Formula & Symmetry & System & Functional & Result \\
\hline
MoPtPd & Imm2, no. 44 & - & MS-B86bl & density of electronic states g(E) within roughly 0.4 eV on either side of the Fermi level 0.610 states/eV per atom \\
Hf2Fe7 & C2/m, no. 12 & - & DFT (r2SCAN) & theoretical electronic band gap 0.00 eV \\
CuAgAl2O4 & R-3m, no. 166 & m/n superlattice, m = 2, n = 2 & hybrid DFT (HSE06) & theoretical electronic band gap 2.32 eV \\
Zr2GaC & R3m, no. 160 & - & SevenNet-0 (machine-learned potential) & c44 32.77 GPa; νH 0.356; polycrystalline P-wave velocity 5.149 km/s; transverse sound velocity vt of the polycrystalline aggregate 2.434 km/s; elastic-constant Debye temperature TD 314.7 K \\